crystal & symmetry & system & method & result \\
\hline
trigonal lanthanum silver cadmium antimonide LaAgCdSb₂ & P3m1, no. 156 & - & PBEsol & lowest zone-centre optic mode frequency (negative when imaginary) 41.85 cm⁻¹ \\
wurtzite CdTe & - & - & LDA & lowest zone-centre optic mode frequency (negative when imaginary) 27.27 cm⁻¹ \\
orthorhombic MgPbPAs & I2₁2₁2₁, no. 24 & - & PET-MAD-S 1.6 (machine-learned potential) & lowest zone-centre optic mode frequency (negative when imaginary) 54.57 cm⁻¹ \\
rhombohedral RbBrF₆ & R3̄m, no. 166 & (101̄0)-plane biaxial strain: +1.5% & r2SCAN & lowest zone-centre optic mode frequency (negative when imaginary) -36.25 cm⁻¹ \\
Ti4Mn & I4/m & - & SevenNet-l3i5 (machine-learned potential) & lowest zone-centre optic mode frequency (negative when imaginary) 86.10 cm⁻¹ \\
cubic francium sodium gallium fluoride Fr₂NaGaF₆ & Fm3̄m, no. 225 & - & HSE06 & lowest zone-centre optic mode frequency (negative when imaginary) 61.33 cm⁻¹ \\
orthorhombic ZnCdAt₄ & P222₁, no. 17 & +3.6% shear, axes [010] and [001] & PBEsol & lowest zone-centre optic mode frequency (negative when imaginary) 16.76 cm⁻¹ \\
trigonal francium lithium sulfide FrLi₃S₂ & P3̄m1, no. 164 & (101̄0)-plane biaxial strain: -2% & r2SCAN & lowest zone-centre optic mode frequency (negative when imaginary) -56.89 cm⁻¹; average high-frequency dielectric constant 2.817; static refractive index n(0) averaged over directions 1.679 \\